DFT results

- PtZr2S3Se3 (space group P3m1): MACE-MPA-0+D3(BJ) (machine-learned potential) elastic stiffness constant C44 11.61 GPa, Poisson's ratio (Voigt–Reuss–Hill average) 0.271
- Fe2CrCSn (space group P4/mmm): PET-OMat-S (machine-learned potential) elastic stiffness constant C44 76.01 GPa, Poisson's ratio (Voigt–Reuss–Hill average) 0.222, longitudinal sound velocity vl (polycrystalline) 5.460 km/s, speed of sound (shear waves, polycrystal) 3.265 km/s, Debye characteristic temperature from elastic data 472.7 K
- In2BSb3 (space group P3m1): PET-MAD-S 1.6+D3(BJ) (machine-learned potential) elastic stiffness constant C44 21.29 GPa, Poisson's ratio (Voigt–Reuss–Hill average) 0.302, Vickers hardness predicted by an empirical model 3.502 GPa, longitudinal sound velocity vl (polycrystalline) 3.729 km/s, speed of sound (shear waves, polycrystal) 1.987 km/s, Debye characteristic temperature from elastic data 216.3 K
- Tl2SiCl6 (space group Fm-3m): DFT-PBEsol elastic stiffness constant C44 12.62 GPa, Poisson's ratio (Voigt–Reuss–Hill average) 0.282, longitudinal sound velocity vl (polycrystalline) 2.572 km/s, speed of sound (shear waves, polycrystal) 1.416 km/s, Debye characteristic temperature from elastic data 162.0 K
- NiCuZnAl (space group F-43m): DFT-PBEsol elastic stiffness constant C44 113.0 GPa, Poisson's ratio (Voigt–Reuss–Hill average) 0.348
- In4PAs2Sb (space group P-4m2): DFT-PBEsol elastic stiffness constant C44 32.90 GPa, Poisson's ratio (Voigt–Reuss–Hill average) 0.299, Vickers hardness predicted by an empirical model 3.792 GPa, longitudinal sound velocity vl (polycrystalline) 4.009 km/s, speed of sound (shear waves, polycrystal) 2.145 km/s, Debye characteristic temperature from elastic data 232.2 K
- MgCu2S2Se (space group I-4m2): PET-MAD-S 1.6 (machine-learned potential) elastic stiffness constant C44 21.71 GPa, Poisson's ratio (Voigt–Reuss–Hill average) 0.388, longitudinal sound velocity vl (polycrystalline) 4.823 km/s, speed of sound (shear waves, polycrystal) 2.066 km/s, Debye characteristic temperature from elastic data 256.2 K
- B6P2AsSb3 (space group P3m1): PET-OMat-S (machine-learned potential) elastic stiffness constant C44 84.55 GPa, Poisson's ratio (Voigt–Reuss–Hill average) 0.173, Vickers hardness predicted by an empirical model 14.76 GPa, longitudinal sound velocity vl (polycrystalline) 6.972 km/s, speed of sound (shear waves, polycrystal) 4.385 km/s, Debye characteristic temperature from elastic data 577.2 K
- RbMgP (space group P4/nmm): PET-MAD-S 1.6 (machine-learned potential) elastic stiffness constant C44 15.54 GPa, Poisson's ratio (Voigt–Reuss–Hill average) 0.205, longitudinal sound velocity vl (polycrystalline) 4.436 km/s, speed of sound (shear waves, polycrystal) 2.702 km/s, Debye characteristic temperature from elastic data 297.1 K
- Rh2PtIn (space group I4/mmm): PET-MAD-S 1.6 (machine-learned potential) elastic stiffness constant C44 103.8 GPa, Poisson's ratio (Voigt–Reuss–Hill average) 0.344, longitudinal sound velocity vl (polycrystalline) 4.633 km/s, speed of sound (shear waves, polycrystal) 2.259 km/s, Debye characteristic temperature from elastic data 303.4 K
- VAu (space group P4/mmm): MACE-MPA-0 (machine-learned potential) elastic stiffness constant C44 99.67 GPa, Poisson's ratio (Voigt–Reuss–Hill average) 0.315, longitudinal sound velocity vl (polycrystalline) 4.370 km/s, speed of sound (shear waves, polycrystal) 2.272 km/s, Debye characteristic temperature from elastic data 301.7 K
- ZnTaN2 (space group P4/mmm): PET-OMat-S (machine-learned potential) elastic stiffness constant C44 111.1 GPa, Poisson's ratio (Voigt–Reuss–Hill average) 0.291, longitudinal sound velocity vl (polycrystalline) 6.439 km/s, speed of sound (shear waves, polycrystal) 3.494 km/s, Debye characteristic temperature from elastic data 529.9 K
- CuSbN2 (space group I-42d): PET-OMAD-S (machine-learned potential) elastic stiffness constant C44 49.19 GPa, Poisson's ratio (Voigt–Reuss–Hill average) 0.381, longitudinal sound velocity vl (polycrystalline) 5.184 km/s, speed of sound (shear waves, polycrystal) 2.275 km/s, Debye characteristic temperature from elastic data 324.1 K
- MnIn2 (space group P4/mmm): PET-OMat-S (machine-learned potential) elastic stiffness constant C44 44.11 GPa, Poisson's ratio (Voigt–Reuss–Hill average) 0.334, longitudinal sound velocity vl (polycrystalline) 5.082 km/s, speed of sound (shear waves, polycrystal) 2.537 km/s, Debye characteristic temperature from elastic data 311.3 K
- Y5RuAl4 (space group P4/mmm): PET-MAD-S 1.6 (machine-learned potential) elastic stiffness constant C44 56.69 GPa, Poisson's ratio (Voigt–Reuss–Hill average) 0.240, longitudinal sound velocity vl (polycrystalline) 5.085 km/s, speed of sound (shear waves, polycrystal) 2.974 km/s, Debye characteristic temperature from elastic data 346.9 K
- MoAl3Cu2 (space group P4/mmm): PET-MAD-S 1.6 (machine-learned potential) elastic stiffness constant C44 86.47 GPa, Poisson's ratio (Voigt–Reuss–Hill average) 0.325, longitudinal sound velocity vl (polycrystalline) 5.859 km/s, speed of sound (shear waves, polycrystal) 2.983 km/s, Debye characteristic temperature from elastic data 416.3 K
- InPO4 (space group I41/amd): PET-OMAD-S (machine-learned potential) elastic stiffness constant C44 67.92 GPa, highest Gamma-point phonon wavenumber of the calculated cell 1029 cm-1, Poisson's ratio (Voigt–Reuss–Hill average) 0.317, longitudinal sound velocity vl (polycrystalline) 6.657 km/s, speed of sound (shear waves, polycrystal) 3.449 km/s, Debye characteristic temperature from elastic data 515.6 K
- YInS2 (space group P6_3/mmc): MACE-MPA-0 (machine-learned potential) elastic stiffness constant C44 18.33 GPa, Poisson's ratio (Voigt–Reuss–Hill average) 0.217, longitudinal sound velocity vl (polycrystalline) 3.854 km/s, speed of sound (shear waves, polycrystal) 2.317 km/s, Debye characteristic temperature from elastic data 257.0 K
- In4AlPSb4 (space group R3m): SevenNet-l3i5 (machine-learned potential) elastic stiffness constant C44 13.17 GPa, Poisson's ratio (Voigt–Reuss–Hill average) 0.342, Vickers hardness predicted by an empirical model 2.178 GPa, longitudinal sound velocity vl (polycrystalline) 3.448 km/s, speed of sound (shear waves, polycrystal) 1.690 km/s, Debye characteristic temperature from elastic data 176.1 K
- TiMo3N4 (space group P-3m1): DFT-PBEsol elastic stiffness constant C44 231.6 GPa, Poisson's ratio (Voigt–Reuss–Hill average) 0.241, longitudinal sound velocity vl (polycrystalline) 8.852 km/s, speed of sound (shear waves, polycrystal) 5.174 km/s, Debye characteristic temperature from elastic data 800.7 K
- Hf2W3Pt (space group R-3m): PET-OMat-S (machine-learned potential) elastic stiffness constant C44 74.30 GPa, Poisson's ratio (Voigt–Reuss–Hill average) 0.336, longitudinal sound velocity vl (polycrystalline) 4.396 km/s, speed of sound (shear waves, polycrystal) 2.187 km/s, Debye characteristic temperature from elastic data 278.4 K
- Sr2CN2F2 (space group P-3m1): SevenNet-l3i5 (machine-learned potential) elastic stiffness constant C44 13.57 GPa, Poisson's ratio (Voigt–Reuss–Hill average) 0.345, longitudinal sound velocity vl (polycrystalline) 4.981 km/s, speed of sound (shear waves, polycrystal) 2.425 km/s, Debye characteristic temperature from elastic data 313.1 K
- BeMg3TeS3 (space group R3m): PET-MAD-S 1.6 (machine-learned potential) elastic stiffness constant C44 21.23 GPa, Poisson's ratio (Voigt–Reuss–Hill average) 0.309, longitudinal sound velocity vl (polycrystalline) 5.705 km/s, speed of sound (shear waves, polycrystal) 2.999 km/s, Debye characteristic temperature from elastic data 352.8 K
- TiV2SiC4 (space group P3m1): PET-OMAD-S (machine-learned potential) elastic stiffness constant C44 49.36 GPa, Poisson's ratio (Voigt–Reuss–Hill average) 0.345, longitudinal sound velocity vl (polycrystalline) 8.313 km/s, speed of sound (shear waves, polycrystal) 4.042 km/s, Debye characteristic temperature from elastic data 600.6 K
- B2PN (space group R3m): DFT-PBEsol elastic stiffness constant C44 177.4 GPa, Poisson's ratio (Voigt–Reuss–Hill average) 0.175, Vickers hardness predicted by an empirical model 27.89 GPa, longitudinal sound velocity vl (polycrystalline) 12.15 km/s, speed of sound (shear waves, polycrystal) 7.627 km/s, Debye characteristic temperature from elastic data 1215 K
- WNb3C3 (space group R3m): DFT-PBEsol elastic stiffness constant C44 137.8 GPa, Poisson's ratio (Voigt–Reuss–Hill average) 0.278, longitudinal sound velocity vl (polycrystalline) 7.086 km/s, speed of sound (shear waves, polycrystal) 3.931 km/s, Debye characteristic temperature from elastic data 571.2 K
- In4PAs3 (space group I-42m): PET-OMAD-S (machine-learned potential) elastic stiffness constant C44 36.34 GPa, Poisson's ratio (Voigt–Reuss–Hill average) 0.291, Vickers hardness predicted by an empirical model 4.061 GPa, longitudinal sound velocity vl (polycrystalline) 4.114 km/s, speed of sound (shear waves, polycrystal) 2.233 km/s, Debye characteristic temperature from elastic data 245.7 K
- MgZrPdAl (space group F-43m): DFT-PBEsol elastic stiffness constant C44 69.11 GPa, Drude ħω_p (rms average over x, y and z) 4.494 eV, ρ0λ averaged over transport directions 13.78 10⁻¹⁶ Ω m², Poisson's ratio (Voigt–Reuss–Hill average) 0.356
- Hg4SSe2Te (space group I-42m): PET-OMat-S (machine-learned potential) elastic stiffness constant C44 21.04 GPa, highest Gamma-point phonon wavenumber of the calculated cell 212.7 cm-1, Poisson's ratio (Voigt–Reuss–Hill average) 0.350, longitudinal sound velocity vl (polycrystalline) 2.795 km/s, speed of sound (shear waves, polycrystal) 1.343 km/s, Debye characteristic temperature from elastic data 142.8 K
- SrCa3Cu2 (space group P4mm): PET-MAD-S 1.6 (machine-learned potential) elastic stiffness constant C44 13.11 GPa, Poisson's ratio (Voigt–Reuss–Hill average) 0.246, longitudinal sound velocity vl (polycrystalline) 3.970 km/s, speed of sound (shear waves, polycrystal) 2.304 km/s, Debye characteristic temperature from elastic data 245.2 K
- WPt2Cu (space group P4/mmm): EAM (force field) elastic stiffness constant C44 71.99 GPa, Poisson's ratio (Voigt–Reuss–Hill average) 0.383, longitudinal sound velocity vl (polycrystalline) 3.742 km/s, speed of sound (shear waves, polycrystal) 1.632 km/s, Debye characteristic temperature from elastic data 223.9 K
- Ta5V (space group P4/mmm): SevenNet-l3i5 (machine-learned potential) elastic stiffness constant C44 17.94 GPa, Poisson's ratio (Voigt–Reuss–Hill average) 0.440, longitudinal sound velocity vl (polycrystalline) 3.800 km/s, speed of sound (shear waves, polycrystal) 1.248 km/s, Debye characteristic temperature from elastic data 162.9 K